HSE06 hybrid DFT predicts that substitutional Nb at the Mo site in a freestanding 2H-MoS₂ monolayer under a compressive biaxial strain of 2% has a thermodynamically stable charge state with the Fermi level at mid-gap of -1 e, a largest stable q (signed) of 0.00 e and a most negative stable charge state of -1 e.
rev-vdW-DF2 gives Ta on B's site in free-standing monolayer h-BN a thermodynamically stable charge state with the Fermi level at mid-gap of 0.00 e.
r2SCAN+rVV10 gives Cl_ad on free-standing ML 2H-WSe₂ a thermodynamically stable charge state with the Fermi level at mid-gap of -1 e.
r2SCAN+rVV10 predicts that S-substitutional Au in freestanding ML 1T-SnS₂ has a thermodynamically stable charge state with the Fermi level at mid-gap of 1 e.
rev-vdW-DF2 predicts that Ni_Mo in free-standing monolayer 2H-MoSe₂ has a thermodynamically stable charge state with the Fermi level at mid-gap of 0.00 e.
dielectric-dependent range-separated hybrid r2SCAN predicts that rhenium substituting for molybdenum in a free-standing 2H Janus MoSSe single layer has a thermodynamically stable charge state with the Fermi level at mid-gap of 1 e, a largest stable q (signed) of 1 e and a most negative stable charge state of -1 e.
rev-vdW-DF2 gives Se atom adsorbed on the surface of a freestanding 1T-PtSe₂ monolayer a thermodynamically stable charge state with the Fermi level at mid-gap of 0.00 e.
dielectric-dependent range-separated hybrid r2SCAN gives an adatom of S on free-standing monolayer WS2 (2H) under 2% biaxial tension a thermodynamically stable charge state with the Fermi level at mid-gap of 0.00 e and an only stable defect charge of 0.00 e.
HSE06 hybrid DFT gives S-substitutional Se in freestanding ML 1T-ZrS₂ (remark: a charge is only barely stable) a thermodynamically stable charge state with the Fermi level at mid-gap of 0.00 e, a largest stable q (signed) of 2 e and a most negative stable charge state of 0.00 e.
HSE06 hybrid DFT gives substrate-free 1L 2H-MoTe₂ containing an intralayer O interstitial a thermodynamically stable charge state with the Fermi level at mid-gap of 0.00 e and an only stable defect charge of 0.00 e.